First-principles data

Task: estimate the binary-encounter-Bethe (BEB) theory on Hartree-Fock orbitals with an ωB97M-V threshold result for gaseous Ta(OMe)5 (name: pentamethoxotantalum) (remark: not checked against measurements; Hartree-Fock's electronic state may differ from DFT's).
Answer: electron-impact total ionization cross section (TICS) at 70 eV 24.9 Å², electron-impact total ionization cross section (TICS) at 100 eV 25.1 Å², electron-impact total ionization cross section (TICS) at 200 eV 20.9 Å², electron-impact total ionization cross section (TICS) at 500 eV 12.8 Å² and electron-impact total ionization cross section (TICS) at 1000 eV 7.85 Å²

Q: What does binary-encounter-Bethe (BEB) theory on Hartree-Fock orbitals with an ωB97M-V threshold give for gaseous HfCp2(OMe)2 (name: bis(cyclopentadienyl)dimethoxohafnium) (remark: not checked against measurements; Hartree-Fock's electronic state may differ from DFT's)?
A: The electron-impact total ionization cross section (TICS) at 70 eV is 33.4 Å², the electron-impact total ionization cross section (TICS) at 100 eV is 32.9 Å², the electron-impact total ionization cross section (TICS) at 200 eV is 26.5 Å², the electron-impact total ionization cross section (TICS) at 500 eV is 15.7 Å² and the electron-impact total ionization cross section (TICS) at 1000 eV is 9.57 Å².

Task: estimate the binary-encounter-Bethe (BEB) theory on Hartree-Fock orbitals with an ωB97M-V threshold result for gaseous BCl3(py) (name: trichloro(pyridine)boron) (remark: not checked against measurements).
Answer: electron-impact total ionization cross section (TICS) at 70 eV 22.3 Å², electron-impact total ionization cross section (TICS) at 100 eV 21.7 Å², electron-impact total ionization cross section (TICS) at 200 eV 17.1 Å², electron-impact total ionization cross section (TICS) at 500 eV 9.98 Å² and electron-impact total ionization cross section (TICS) at 1000 eV 6.04 Å²

Q: What does binary-encounter-Bethe (BEB) theory on Hartree-Fock orbitals with an ωB97M-V threshold give for gaseous Ga(NHMe) (name: (methylamido)gallium) (remark: not checked against measurements)?
A: The electron-impact total ionization cross section (TICS) at 70 eV is 8.65 Å², the electron-impact total ionization cross section (TICS) at 100 eV is 8.37 Å², the electron-impact total ionization cross section (TICS) at 200 eV is 6.72 Å², the electron-impact total ionization cross section (TICS) at 500 eV is 4.12 Å² and the electron-impact total ionization cross section (TICS) at 1000 eV is 2.58 Å².

Task: estimate the binary-encounter-Bethe (BEB) theory on Hartree-Fock orbitals with an ωB97M-V threshold result for gaseous InMe2(acac) (name: (acetylacetonato)dimethylindium) (remark: not checked against measurements).
Answer: electron-impact total ionization cross section (TICS) at 70 eV 23.2 Å², electron-impact total ionization cross section (TICS) at 100 eV 23.0 Å², electron-impact total ionization cross section (TICS) at 200 eV 18.9 Å², electron-impact total ionization cross section (TICS) at 500 eV 11.4 Å² and electron-impact total ionization cross section (TICS) at 1000 eV 7.04 Å²

Task: estimate the binary-encounter-Bethe (BEB) theory on Hartree-Fock orbitals with an ωB97M-V threshold result for gaseous OsOCl2 (name: dichlorooxoosmium) (remark: not checked against measurements; Hartree-Fock's electronic state may differ from DFT's).
Answer: electron-impact total ionization cross section (TICS) at 70 eV 11.6 Å², electron-impact total ionization cross section (TICS) at 100 eV 11.4 Å², electron-impact total ionization cross section (TICS) at 200 eV 9.27 Å², electron-impact total ionization cross section (TICS) at 500 eV 5.54 Å² and electron-impact total ionization cross section (TICS) at 1000 eV 3.39 Å²

Q: What does binary-encounter-Bethe (BEB) theory on Hartree-Fock orbitals with an ωB97M-V threshold give for gaseous GaMe2(CH2Ph) (name: (benzyl)dimethylgallium) (remark: not checked against measurements)?
A: The electron-impact total ionization cross section (TICS) at 70 eV is 24.0 Å², the electron-impact total ionization cross section (TICS) at 100 eV is 23.3 Å², the electron-impact total ionization cross section (TICS) at 200 eV is 18.6 Å², the electron-impact total ionization cross section (TICS) at 500 eV is 11.0 Å² and the electron-impact total ionization cross section (TICS) at 1000 eV is 6.77 Å².

Task: estimate the binary-encounter-Bethe (BEB) theory on Hartree-Fock orbitals with an ωB97M-V threshold result for gaseous WClBr3 (name: tribromochlorotungsten) (remark: not checked against measurements; Hartree-Fock's electronic state may differ from DFT's).
Answer: electron-impact total ionization cross section (TICS) at 70 eV 18.5 Å², electron-impact total ionization cross section (TICS) at 100 eV 17.6 Å², electron-impact total ionization cross section (TICS) at 200 eV 13.5 Å², electron-impact total ionization cross section (TICS) at 500 eV 7.69 Å² and electron-impact total ionization cross section (TICS) at 1000 eV 4.60 Å²